Calculated properties

| compound | case | theory | remark | ¹¹⁵In quadrupolar coupling constant C_Q [MHz] |
|---|---|---|---|---|
| InGaZnO4 quenched into the amorphous state at 3 K ps⁻¹ | In atom (bonded to 5 O; to 6 O without the defect; 2.41 Å from the defect) at an O vacancy holding one H (charge +1; as H on metal; the missing O was bonded to 2 In and 1 Ga; nearest metals Ga at 1.9 Å, In at 2.0 Å, In at 2.4 Å, Ga at 3.3 Å and Zn at 3.4 Å) | LAK on r2SCAN geometries | such values missed their lab check, which had only other elements; a learned potential made the glass | -342 |